{"formula": "monoclinic ordered In₀.₅Al₀.₅N", "sg": "Cm", "case": "on the lattice of GaAlN2", "xc": "DFT (PBE)", "calculated band gap [eV]": 1.86, "lab value": "In0.5Al0.5N (alloy, wurtzite, P63mc): optical gap 2.56 eV (film, sputtered on sapphire, degenerate n-type 10^20-10^21 cm-3, Burstein-Moss shifted)"}
{"formula": "hexagonal Sr₃FeN₃", "sg": "P6₃/m", "xc": "DFT-LDA", "calculated band gap [eV]": 0.00}
{"formula": "Na3InF6", "sg": "Fm-3m", "xc": "WC", "calculated band gap [eV]": 4.95}
{"formula": "cubic ordered AlSb₀.₂₅P₀.₇₅", "sg": "P4̄3m", "case": "-1% uniaxial strain along [001]", "xc": "DFT (PBEsol)", "calculated band gap [eV]": 0.42}
{"formula": "orthorhombic Ga₂AlAs₃", "sg": "Imm2", "xc": "DFT-LDA", "calculated band gap [eV]": 0.66}
{"formula": "layered perovskite Sr2RuO4", "sg": "I4/mmm", "xc": "revPBE", "calculated band gap [eV]": 0.00}
{"formula": "Ti3Nb2C2N3", "sg": "Imm2", "case": "-2.25% biaxial strain in the (001) plane, other dimensions held", "xc": "r2SCAN meta-GGA", "calculated band gap [eV]": 0.00}
{"formula": "MoNbRu2", "sg": "I4/mmm", "case": "+1.8% shear strain between [001] and [110]", "xc": "DFT (PBE)", "calculated band gap [eV]": 0.00}